{"compound": "tetragonal MoGeSi", "space_group": "I4mm, no. 107", "system": "under biaxial strain of -0.75% in the (001) plane", "method": "DFT-LDA", "average DOS within approximately ±0.2 eV of the Fermi level [states/eV per atom]": 0.142}
{"compound": "monoclinic Al3InPAs3", "space_group": "Pm, no. 6", "system": "uniaxial strain ε = -1.6% along [001]", "method": "PET-OMat-S (machine-learned potential)", "volume [A^3/atom]": 24.0}
{"compound": "tetragonal Cd2VGe", "space_group": "P4/mmm, no. 123", "method": "r²SCAN", "remark": "doubtful", "formation energy per atom [eV/atom]": 0.16}
{"compound": "cubic Cr", "space_group": "Im-3m, no. 229", "method": "GGA-PBEsol", "average DOS within approximately ±0.2 eV of the Fermi level [states/eV per atom]": 0.688, "⟨v_F⟩ [10⁵ m/s]": 5.417, "unscreened plasma energy averaged over polarisation directions [eV]": 7.362, "directionally averaged resistivity–mean free path product [10⁻¹⁶ Ω m²]": 5.697}
{"compound": "hexagonal SnGe", "space_group": "P63mc, no. 186", "method": "DFT-LDA", "VRH shear modulus G [GPa]": 33.57, "E_Hill [GPa]": 84.22, "elastic stiffness c11 [GPa]": 106.2, "elastic stiffness c12 [GPa]": 38.23, "elastic stiffness c13 [GPa]": 25.05, "elastic stiffness c33 [GPa]": 125.6}
{"compound": "AlBAs2", "space_group": "P3m1", "method": "PW91", "calculated E_g^dir [eV]": 0.231}
{"compound": "orthorhombic SnSi3O8", "space_group": "Pmm2, no. 25", "method": "r²SCAN", "calculated E_g^dir [eV]": 3.871}
{"compound": "tetragonal SnTiPb2O6", "space_group": "P4/mmm, no. 123", "system": "under 2.5 GPa", "method": "GGA-PBE", "lattice parameter a [Å]": 4.039, "cell length c [Å]": 8.022, "theoretical density [g/cm3]": 8.590, "average nearest-neighbor distance ⟨d_NN⟩ [Å]": 2.146}